Simulation summary

According to PBEsol on HSE06 geometries, the complex formed by a substitutional La impurity at the Hf site and a substitutional F impurity at the O site in ferroelectric orthorhombic hafnium oxide (charge -1, spin 1/2, on the O site with 3 Hf at a mean 2.10 Å, about C1 symmetry, nucleus: Hf with 7 O at 2.06 to 2.22 Å, 3.36 Å from the atom with the most spin) (remark: hardly checked against measurements for such a metal; this charge is never the stable one; the electron may be partly the host's own; the orbital term is left out, and may be large; the isotropic part lacks core polarization) has an isotropic ¹⁷⁷Hf hyperfine coupling a of 27.8 MHz and an axial ¹⁷⁷Hf hyperfine coupling b (A∥ = a + 2b) of -1.08 MHz.